Calculated properties

At the one-shot HSE06 on r²SCAN+rVV10 orbitals and geometries level, a Pca2_1 HfO2 (101) slab in vacuum (8 cation layers) (P ∥ c, F⁻(ads) on the P+ face and substitutional F_O on the P− face, 2 of each per 36 Å² cell) (remark: not checked against measurements) shows an energy of the parent bulk crystal relative to the bulk monoclinic (P21/c) phase of 71.9 meV per cation.
At the r²SCAN+rVV10 level, a free-standing (111) film of 5 cation layers cut from polar orthorhombic (Pca21) Hf0.5Zr0.5O2 (polar axis c, Hf and Zr in alternate planes, in-plane lattice relaxed, with areas as cut, bare) (remark: not checked against measurements) shows an energy of the parent bulk crystal relative to the bulk monoclinic (P21/c) phase of 38.7 meV per cation and an E_vac at the face with positive polarisation charge referenced to E_vac at the face with negative polarisation charge of -2.10 eV.
According to r²SCAN on r²SCAN+rVV10 geometries, a Pca2_1 ZrO2 (011) slab in vacuum (4 cation layers) (bulk polarization along c, pristine surfaces, named by the polarization of the unrelaxed slab) (remark: not checked against measurements) has an energy of the parent bulk crystal relative to the bulk monoclinic (P21/c) phase of 50.0 meV per cation.